## O interstitial at the asymmetric Σ17 (1 -5 5)/(-7 -1 1) grain boundary in bcc Mo (misorientation 61.9°), MLIP stability rank 1/60 (rank 1 most stable), solute coverage 0.71 atoms/nm²
LAK + Landauer transport results
remark: the same calculation in r2SCAN missed its lab check on pure metals' clean boundaries; the solute changed the boundary's structure
solute contribution to the specific grain boundary resistance: 0.085 fΩ m²
resistance–area product (RA): 1.11 fΩ m²
mean reflection coefficient for electrons arriving from the (1 -5 5) grain: 55.1 %
mean reflection coefficient for electrons arriving from the (-7 -1 1) grain: 57.7 %
G/A (Landauer): 0.5080 ×10¹⁵ S/m²

## non-crystalline In–Ga–Zn oxide with [In]:[Ga]:[Zn] = 1:3:6, Zn atom (bonded to 3 O; 2.79 Å from the defect) at interstitial H (charge +1; as a hydroxyl; nearest metals Ga at 2.4 Å, Zn at 2.6 Å, Zn at 2.7 Å, Zn at 2.8 Å and Ga at 3.2 Å)
HSE06 on r²SCAN geometries results
remark: such values missed their lab check; a learned potential made the glass
⁶⁷Zn quadrupole coupling C_Q (eQV_zz/h): 53.7 MHz

## H3PO4 attack on Ge(OH)3-Cl with Ge–Cl cleavage in water, microsolvated by 3 extra waters, 1 mol/L etchant, associative route
ωB97M-V/C-PCM//B3LYP-D4 results
remark: this method missed its lab check
maximum Gibbs energy rise from the reactants or any minimum to a later transition state at 25 °C: 26.8 kJ mol⁻¹
base-10 logarithm of the per-bond Eyring rate in s⁻¹ at 25 °C and an etchant concentration of 1 mol L⁻¹: 8.1

## HfO2-covered Si(001), O atom (bonded to 2 Si at 1.59 to 1.67 Å with an angle of 144°; 1.6 Å from the defect's centre; 0.2 Å into the Si from the interface) at a Si dangling bond (backed by two Si and one O) (charge +1; 1.1 Å into the Si from the interface) in a stack
r²SCAN ΔSCF on HSE06 geometries results
remark: atoms' shifts narrowly missed their lab check; one small model of the interface
XPS binding-energy shift of O 1s from the same atom's defect-free value: 0.55 eV

## amorphous In-Ga oxide (In:Ga = 3:1), H on metal at an O vacancy holding one H (charge +1)
HSE06 on r²SCAN geometries results
remark: such values missed their lab check, which had only other elements; a learned potential made the glass; some sites include a lasting rearrangement of the glass
average absolute value of C_Q(²H) across 12 sites: 0.054 MHz
min abs(C_Q) for ²H over 12 sites: 0.027 MHz
max. absolute ²H QCC (C_Q, 12 sites): 0.074 MHz
standard deviation (1σ) of the magnitude of the ²H quadrupolar coupling constant C_Q over 12 sites: 0.018 MHz
size of the quadrupole coupling C_Q of ²H (mean over the 3 sites where it's bonded to 3 In): 0.031 MHz
size of the quadrupole coupling C_Q of ²H (mean over the 5 sites where it's bonded to 1 In and 1 Ga): 0.064 MHz

## non-crystalline In–Ga–Zn oxide with [In]:[Ga]:[Zn] = 4:2:3, H atom (neighbours In at 1.83 Å (which has 3 O), In at 2.02 Å (5 O); nearest O at 2.70 and 2.71 Å) at an O vacancy holding one H (charge -1; as H on metal; the missing O was bonded to 2 In and 2 Zn; nearest metals In at 2.1 Å, Zn at 2.2 Å, Zn at 2.3 Å, In at 2.4 Å and In at 2.8 Å)
r²SCAN results
remark: such values missed their lab check, which had only other elements; a learned potential made the glass; it may ionize in a larger cell; metals trap two of the electrons, and in HSE06 such forms are almost never as stable as charge +1
²H quadrupolar coupling constant (C_Q): 0.049 MHz
asymmetry parameter of the nuclear quadrupole interaction: 0.54

## the gas-phase reaction InPh3 → InPh2 + Ph
r²SCAN-D4//PBE0-D3(BJ) results
remark: not checked against measurements
bond dissociation enthalpy at 298 K: 280.9 kJ mol⁻¹

## Σ3 asymmetric tilt GB in fcc Ir, (11 11 -1) plane of one grain facing (115) of the other, tilt axis [1-10]
GGA-PBEsol results
remark: not checked against measurements
W_sep: 5.76 J/m²